- HfZrO4 [Pc], W on Hf's site next to interstitial H, net spin 2 μB at charge -1 and 1 μB at charge -2, in a metastable form at charge -1: r2SCAN meta-GGA (remark: the host also self-traps holes; such values missed their lab check) emission width at 0 K (hole capture at charge -2) 0.46 eV
- zincblende cadmium(II) telluride [F-43m, #216], Ni-on-Cd substitution (Ni_Cd), total magnetization (μB): 2 for q = 0, 1 for q = -1: r2SCAN meta-GGA (remark: such values missed their lab check) emission width at 0 K (hole capture at charge -1) 0.10 eV
- periclase (magnesium monoxide), O self-interstitial (O_i), total magnetization (μB): 1 for q = +1, 0 for q = 0: HISS (remark: such values missed their lab check) emission width at 0 K (electron capture at charge +1) 0.71 eV
- α-quartz GeO2 [P3121], vacancy of O, net spin 1 μB at charge +1 and 0 μB at charge 0, in a metastable form at charge 0: r2SCAN meta-GGA (remark: one charge is never the lowest (negative U); such values missed their lab check) emission width at 0 K (hole capture at charge 0) 0.50 eV
- 4H-carborundum, Al–vacancy complex (Al_Si–V_C), C at the h site, Si at the k site, total moment 0 μB for q = +1 and 1 μB for q = 0, metastable geometry for q = +1: r2SCAN meta-GGA (remark: such values missed their lab check) emission width at 0 K (electron capture at charge +1) 0.34 eV, emission width at 0 K (hole capture at charge 0) 0.38 eV
- α-aluminum(III) oxide, C–vacancy complex (C_Al–V_O), total magnetic moment 0 μB for q = +1 and 1 μB for q = 0, metastable configuration at q = 0: HISS (remark: one charge is never the lowest (negative U); such values missed their lab check) emission width at 0 K (electron capture at charge +1) 0.85 eV, emission width at 0 K (hole capture at charge 0) 0.87 eV
- C (carbon) [Fd-3m, #227], substitutional Na dopant (Na_C), total magnetization (μB): 1 for q = -2, 0 for q = -3: DD-r²SCAN (remark: an unsure charge correction; such values missed their lab check) emission width at 0 K (electron capture at charge -2) 0.17 eV, emission width at 0 K (hole capture at charge -3) 0.17 eV
- zincblende gallium monoarsenide [F-43m, #216], B–vacancy complex (B_Ga–V_As), total magnetization (μB): 0 for q = +3, 1 for q = +2: HSE06 hybrid DFT (remark: one charge is never the lowest (negative U); such values missed their lab check) emission width at 0 K (electron capture at charge +3) 0.08 eV
- monoclinic HfO2 [P21/c], C on O's site next to La on Hf's site, on the O site with 3 Hf neighbours at a mean 2.08 Å, net spin 1 μB at charge +2 and 2 μB at charge +1, in a metastable form at charge +2: r2SCAN meta-GGA (remark: it has rearranged away from the named sites; one charge is never the lowest (negative U); such values missed their lab check) emission width at 0 K (electron capture at charge +2) 0.58 eV
- zincblende zinc monosulfide [F-43m, #216], P-on-S substitution (P_S), total magnetization (μB): 1 for q = 0, 0 for q = -1: DD-r²SCAN (remark: such values missed their lab check) emission width at 0 K (electron capture at charge 0) 0.31 eV, emission width at 0 K (hole capture at charge -1) 0.21 eV
- β-gallium sesquioxide [C2/m, #12], Pd-on-Ga substitution (Pd_Ga), 6-coordinate Ga site, mean Ga–O bond length 2.00 Å, spin-only moments 1 μB (charge 0) and 2 μB (charge -1): r2SCAN meta-GGA (remark: the host also self-traps holes; such values missed their lab check) emission width at 0 K (hole capture at charge -1) 0.52 eV
- wurtzite gallium mononitride [P6_3mc, #186], Be–vacancy complex (Be_Ga–V_Ga), total magnetization (μB): 2 for q = 0, 3 for q = -1: HSE06 hybrid DFT (remark: the same atoms are lower as another defect; may be a broken-symmetry spin state; the spin is unsure; such values missed their lab check) emission width at 0 K (hole capture at charge -1) 0.39 eV